We ran SG4 on N2 Ru1 Ta1 (P321) and found that its density of states within about 0.4 eV of the Fermi energy is 0.552 states/eV per atom. We ran WC on Au1 In1 (P4/nmm) and found that its density of states within about 0.4 eV of the Fermi energy is 0.296 states/eV per atom. When C1 Si5 (P-6m2) (-1% uniaxial strain along [1-100]) is calculated with AM05, the density of states within about 0.4 eV of the Fermi energy is 0.140 states/eV per atom. When ZrMoTe4 (Pmmn) is calculated with SCAN+rVV10, the density of states within about 0.4 eV of the Fermi energy is 0.620 states/eV per atom. We ran optB88-vdW on AlCoRhNi (Pmmm) and found that its density of states within about 0.4 eV of the Fermi energy is 1.310 states/eV per atom, its electron spin polarization in an energy window around EF is -33.52 % and its max. atomic spin moment ms is 1.186 Bohr magnetons. When Ti4S3O3 (C2) is calculated with LDA, the density of states within about 0.4 eV of the Fermi energy is 0.655 states/eV per atom, the electron spin polarization in an energy window around EF is -0.02 % and the max. atomic spin moment ms is 0.110 Bohr magnetons. We ran HSE06 on Al3 Nb1 Rh2 (P4/mmm) and found that its density of states within about 0.4 eV of the Fermi energy is 0.281 states/eV per atom. When Ir3 Rh3 Ta2 V1 Zn3 (Imm2) is calculated with AM05, the density of states within about 0.4 eV of the Fermi energy is 0.464 states/eV per atom. We ran r2SCAN on P1 Pb1 W2 (Cmm2) and found that its density of states within about 0.4 eV of the Fermi energy is 0.591 states/eV per atom and its highest zone-center phonon frequency of the computed cell is 373.5 1/cm. We ran N12 on Ca2 Mg1 Se3 Te3 Y3 (Cm) and found that its density of states within about 0.4 eV of the Fermi energy is 0.416 states/eV per atom. When Ag1 Al8 Ti2 (P4/mmm) is calculated with HSE06, the density of states within about 0.4 eV of the Fermi energy is 0.308 states/eV per atom. We ran OFR2 on Ir1 Pt4 (I4/m) and found that its density of states within about 0.4 eV of the Fermi energy is 1.388 states/eV per atom. We ran HSE12 on Ag10 Ge1 Si1 (Imm2) and found that its density of states within about 0.4 eV of the Fermi energy is 0.276 states/eV per atom and its formation energy referenced to the P-62m phases of Ag5Si and Ag5Ge is 0.512 meV/atom. We ran OFR2 on C6 Ta3 Ti1 V2 (P4mm) and found that its density of states within about 0.4 eV of the Fermi energy is 0.450 states/eV per atom. We ran r2SCAN+D3(BJ)-ATM on NaLi2Se8S (Imm2) and found that its density of states within about 0.4 eV of the Fermi energy is 0.261 states/eV per atom. When S1 Se3 Sn3 Te2 (P1) is calculated with rVV10, the density of states within about 0.4 eV of the Fermi energy is 0.382 states/eV per atom, the highest zone-center phonon frequency of the computed cell is 240.6 1/cm and the formation energy referenced to the R3 phases of Sn3SSe5 and Sn3STe5 is 15.16 meV/atom. When Co2PtNiAlSi (I212121) (-1.5% biaxial strain in the (100) plane) is calculated with PBEsol, the density of states within about 0.4 eV of the Fermi energy is 0.975 states/eV per atom, the E_strained − E_unstrained is 4.923 meV/atom and the mean biaxial stress (tension positive) is -3.975 GPa. When Co1 Ir1 Sc8 (P-1) is calculated with r2SCAN, the density of states within about 0.4 eV of the Fermi energy is 1.055 states/eV per atom, the highest zone-center phonon frequency of the computed cell is 260.1 1/cm and the formation energy referenced to the I4/m phases of Sc4Co and Sc4Ir is -2.055 meV/atom. When Ge4 Nb1 Ti4 Zr3 (Amm2) is calculated with HISS, the density of states within about 0.4 eV of the Fermi energy is 0.602 states/eV per atom. When Be3 Fe1 (P4/mmm) is calculated with HSE06 (remark: not the ground state; doubtful: it relaxed to a cell whose proportions differ from the given one's by over 8%), the density of states within about 0.4 eV of the Fermi energy is 0.234 states/eV per atom and the max. atomic spin moment ms is 2.384 Bohr magnetons. We ran r2SCAN on AgMnO2 (P2/c) and found that its density of states within about 0.4 eV of the Fermi energy is 0.125 states/eV per atom, its electron spin polarization in an energy window around EF is 28.02 % and its max. atomic spin moment ms is 3.317 Bohr magnetons. When Au6 Ga3 Nb2 Ta1 (Cmmm) is calculated with r2SCAN, the density of states within about 0.4 eV of the Fermi energy is 0.475 states/eV per atom. When Al3 Ge3 Nb2 Ni4 (I4/mmm) (at 20 GPa) is calculated with HISS, the density of states within about 0.4 eV of the Fermi energy is 0.180 states/eV per atom. We ran WC on Au5 Cr2 Ir1 (I4/mmm) and found that its density of states within about 0.4 eV of the Fermi energy is 0.669 states/eV per atom, its electron spin polarization in an energy window around EF is 67.34 % and its max. atomic spin moment ms is 3.453 Bohr magnetons. When Au6 Cu1 Pd1 Sc4 (I4mm) is calculated with r2SCAN, the density of states within about 0.4 eV of the Fermi energy is 0.369 states/eV per atom. We ran PBEsol+D3(BJ) on BaMgZnGa2 (F222) and found that its density of states within about 0.4 eV of the Fermi energy is 0.508 states/eV per atom. We ran HSE06 on Au4 Bi1 In2 Sb2 Sn3 (I-42m) and found that its density of states within about 0.4 eV of the Fermi energy is 0.370 states/eV per atom. When Sc6Si2TeSe3 (C2) is calculated with PBEsol (remark: doubtful: it relaxed to a cell whose proportions differ from the given one's by over 8%), the density of states within about 0.4 eV of the Fermi energy is 0.366 states/eV per atom, the isotropic shear modulus μ (Hill approximation) is 52.21 GPa, the E_VRH is 129.3 GPa, the highest zone-center phonon frequency of the computed cell is 353.6 1/cm, the formation energy referenced to the Immm phases of Sc3SiSe2 and Sc3SiTe2 is 12.10 meV/atom and the isotropic Poisson ratio (VRH) is 0.238. We ran HSE06 on niobium monotelluride (P-6m2) and found that its density of states within about 0.4 eV of the Fermi energy is 0.539 states/eV per atom. When Au2 Ca1 Mg1 (P4/mmm) is calculated with OFR2, the density of states within about 0.4 eV of the Fermi energy is 0.385 states/eV per atom. When VRh (P2/m) is calculated with HSE06, the density of states within about 0.4 eV of the Fermi energy is 0.480 states/eV per atom. We ran PBEsol on Co4 Pd1 Pt3 (I4/mmm) and found that its density of states within about 0.4 eV of the Fermi energy is 1.182 states/eV per atom, its electron spin polarization in an energy window around EF is -58.63 %, its isotropic shear modulus μ (Hill approximation) is 119.0 GPa, its E_VRH is 306.4 GPa, its highest zone-center phonon frequency of the computed cell is 259.6 1/cm and its max. atomic spin moment ms is 1.868 Bohr magnetons.